## InP, phosphorus-site vacancy (VP), N↑ − N↓ equivalent to 0 μB at q = +3 and 1 μB at q = +2
HSE06 results
remark: one charge is never the lowest (negative U); such values missed their lab check
PL band width W(0 K) for electron capture by the +3 state: 0.15 eV

## Ru(10-15)-mediated conversion of Ru(acac)(CO)* to Ru(CO)* and acac*, acac: acetylacetonate
optB88-vdW//rev-vdW-DF2 results
remark: the same calculation in rev-vdW-DF2 missed its lab check; the barrier may be too low, as DFT didn't follow the whole path
forward barrier E_a,fwd, referenced to the adsorbed reactant: 0.48 eV

## CH2C(CH)O on Ir(111)
r2SCAN+rVV10//rev-vdW-DF2 results
remark: the same calculation in rev-vdW-DF2 missed its lab check
E_f [CH4(g)/H2O(g)/H2(g) reference]: 3.51 eV

## baddeleyite (ZrO2), carbon-hydrogen pair (C(O)–H(i)), q = -1, 4-fold coordinated O site, host O–Zr bond lengths 2.15–2.27 Å
r²SCAN results
average Bader charge of 2 O atoms 3.1 Å from the defect center (lower-valued of 2 types at that distance): -1.35 e
net Bader charge of one oxygen atom located 3.1 Å from the center of the defect, for the higher-valued of 2 kinds of site there: -1.29 e
Bader atomic charge at a single Zr site (distance to defect centre: 3.3 Å): 2.65 e
Bader atomic charge at a single O site (distance to defect centre: 3.4 Å): -1.36 e
Bader atomic charge at a single O site (distance to defect centre: 4.7 Å): -1.30 e